First-principles data

Task: estimate the r2SCAN+U+rVV10 shifted to the HSE06 gap result for triclinic RbCrSn$_{2}$Cl$_{8}$ (space group P-1, No. 2).
Answer: refractive index at 589 nm nearly normal to the ac plane 1.96, refractive index n for 589 nm light polarised at 41° to the c axis 2.02 and index of refraction at 42° to the a-axis for a wavelength of 589 nm 2.05